DFT results

## SnSb₂Te₄, 2D form, uniaxial strain of +6% in the sheet plane, transverse to the shortest primitive vector, no Poisson relaxation
PBE0@PBE results
valence band maximum below the vacuum level: 5.37 eV

## ordered Ga₀.₅Al₀.₅Te, 2D form
PBE0@PBE results
remark: doubtful
electron affinity (EA): 3.07 eV

## LiY₃Pd₂Cd₂ [R3̄m]
DFT-PBE results
volume per atom: 24.0 A^3/atom

## PbBi [P4/mmm]
DFT-PBE results
N(E) within ~0.2 eV of EF: 0.530 states/eV per atom
Fermi velocity averaged over the Fermi surface: 11.03 10⁵ m/s

## Co₄Hf₄Si₇ [I4/mmm], (001) biaxial strain, ε = -2%
PET-MAD-S 1.6 (machine-learned potential) results
total energy per atom referenced to zero strain: 14.26 meV per atom
average in-plane stress (tensile positive): -8.751 GPa

## CoCuAl2 [P4/mmm], at 2 GPa
DFT-PBE results
net spin moment: 0.12 μB per atom

## ordered Sn₀.₅Si₂.₅Ge₂C [Pm], (001) biaxial strain, ε = -1.5%
DFT-PBEsol results
longest Si bond length in the first coordination shell: 2.502 angstrom
lattice strain Δd/d0 of the (001) planes: 1.134 %

## Pb₃Ge₂Si [P3m1], under 1.5 GPa pressure
DFT-PBE results
(V − V0)/V0: -3.626 %

## KCdBi [P4/nmm]
DFT (LDA) results
remark: without LO-TO splitting
highest phonon wavenumber at q = 0 (without LO–TO splitting): 140 cm^-1

## ordered InP₀.₆As₀.₄ [Cm], uniaxial strain ∥ [001]: -1%
DFT-PBE results
volume per atom: 27.5 A^3/atom

## β-magnesium dichloride [P3̄m1], (0001) biaxial strain, ε = +1%
HSE06@PBE results
theoretical band gap: 6.79 eV
experimental value: unstrained MgCl2 (R-3m): band gap = 9.2 eV

## NiMn₂S₄ [Fd3̄m]
WC results
net spin moment: 0.72 μB per atom

## Sn2GeC [P3m1]
DFT (LDA) results
remark: doubtful
N(E) within ~0.2 eV of EF: 0.215 states/eV per atom

## PbGe₉ [C2]
PW91 results
remark: doubtful: it includes the strain energy of another functional's geometry
ΔEf: 0.25 eV per atom

## ordered Sc₀.₇₅In₀.₂₅N [C2/m]
DFT-r2SCAN results
hole effective mass mh* harmonically averaged over directions: 0.608 m0

## L21 LaCu₂In, uniaxial strain ∥ [111]: -3%
DFT-PBEsol results
frequency of the lowest Γ-point optical mode (negative values denote imaginary frequencies): 81.54 cm^-1